Task: estimate the GGA-PBE result for Nb4Ni3P8 (P-4m2).
Answer: volumetric mass density 6.253 g/cc, average distance from each atom to its closest neighbor 2.397 angstrom, a-axis length 3.498 angstrom, cell length c 17.26 angstrom and average first-shell bond length around the Nb site 2.728 angstrom

Q: What does DFT-LDA give for orthorhombic Nb2ZrHfSe8 (Pmm2) (7.5 GPa)?
A: The near-Fermi-level density of states (DOS, window half-width ≈ 0.4 eV) is 0.421 states/eV per atom.

Task: estimate the GGA-PBEsol result for orthorhombic hafnium germanate (HfGeO4) (Cmmm).
Answer: hole eff. mass (directional harmonic avg.) 1.659 m_e, G_Hill 115.8 GPa, aggregate Young's modulus Y (VRH) 297.1 GPa, Poisson's ratio (Voigt–Reuss–Hill average) 0.283 and longitudinal wave velocity of the polycrystalline aggregate 6.922 km/s

Task: estimate the PET-OMAD-S (machine-learned potential) result for cubic RbSb2 (Fd-3m) (keeping the KSb2 lattice).
Answer: compression modulus 40 GPa

Task: estimate the GGA-PBE result for hexagonal MoTaN2 (P-6m2).
Answer: ΔH_f -0.89 eV per atom

Task: estimate the GGA-PBEsol result for hexagonal Mo2TaB6 (P6/mmm) ([11-20]–[1-100] shear strain: +4.5%) (remark: doubtful).
Answer: strain energy per atom 11.60 meV atom⁻¹

Q: What does r2SCAN+D3(BJ) give for orthorhombic Mo3TaS8 (Pmm2)?
A: The V/N is 18.2 A^3/atom.

Q: What does PET-OMat-S (machine-learned potential) give for HfZrCN (P3m1) (-2.4% uniaxial strain along [1-100])?
A: The strain energy per atom is 8.630 meV atom⁻¹ and the uniaxial stress (+ tensile, − compressive) is -9.511 GPa.

Q: What does GGA-PBE give for orthorhombic lead zirconate (PbZrO3) (Amm2) (3 GPa)?
A: The calculated band-gap energy is 2.61 eV.

Q: What does GGA-PBE give for cubic SnZrSrBaO6 (F-43m) (+2% (001) biaxial strain)?
A: The calculated band-gap energy is 4.41 eV.

Q: What does PBE+D3(BJ) give for nevskite (bismuth monoselenide) (P-3m1) (-4.5% (0001) biaxial strain) (remark: doubtful)?
A: The strain energy per atom is 29.13 meV atom⁻¹.

Task: estimate the GGA-PBEsol result for delta-tungsten mononitride ([11-20]–[0001] shear strain: +5.4%) (remark: without LO-TO splitting).
Answer: top zone-centre optical mode 551 1/cm

Task: estimate the PBE+D3(BJ) result for monoclinic Mo3WSe3S3Te2 (Pm) (+3% (001) biaxial strain).
Answer: strain energy per atom 22.85 meV atom⁻¹ and mean in-plane stress (negative in compression) 5.953 GPa

Q: What does PET-OMat-S (machine-learned potential) give for W3Re (Immm) (remark: without LO-TO splitting)?
A: The top zone-centre optical mode is 201 1/cm.

Q: What does MS2 give for tetragonal Zr2NS (P4/mmm)?
A: The V/N is 14.9 A^3/atom.

Q: What does r²SCAN give for tetragonal ZrTiCN (P4/mmm) (uniaxial [100] strain of -1.5%)?
A: The softest optical mode frequency at q = 0 (negative if unstable) is 235.1 1/cm.

Q: What does PET-MAD-S 1.6 (machine-learned potential) give for orthorhombic ordered Ta0.5Nb0.5N (Pmm2)?
A: The softest optical mode frequency at q = 0 (negative if unstable) is 85.31 1/cm.

Task: estimate the GGA-PBE result for rhombohedral Al2B3N5 (R3m) (uniaxial [0001] strain of +3%).
Answer: effective mass of electrons 0.47 m_e

Task: estimate the HSE result for trigonal ordered Ge0.75Si0.25 (P-3m1).
Answer: calculated band-gap energy 0.82 eV

Q: What does GGA-PBEsol give for Heusler AlFe2Mn (remark: not the ground state)?
A: The mean carrier speed at the Fermi energy is 1.188 10⁵ m/s and the maximum local spin moment is 2.191 μ_B.

Task: estimate the revPBE result for orthorhombic Pb2Cs2Cl3Br3 (Pmm2) (remark: doubtful: it includes the strain energy of another functional's geometry).
Answer: ΔH_f -1.64 eV per atom

Q: What does GGA-PBEsol give for tetragonal GaIn2As3 (I-4m2) (remark: doubtful)?
A: The c44 is 38.63 GPa, the Poisson's ratio (Voigt–Reuss–Hill average) is 0.293, the Vickers hardness H_V from an empirical formula is 4.299 GPa, the longitudinal wave velocity of the polycrystalline aggregate is 4.201 km/s, the transverse sound velocity v_t of the polycrystalline aggregate is 2.274 km/s and the Θ_D (elastic) is 253.9 K.

Task: estimate the PBE+D3(BJ) result for hexagonal TaScSe2Te2 (P-6m2).
Answer: V/N 24.8 A^3/atom

Task: estimate the GGA-PBE result for cubic Al2BiLuO6 (Fm-3m).
Answer: hole eff. mass (directional harmonic avg.) 0.918 m_e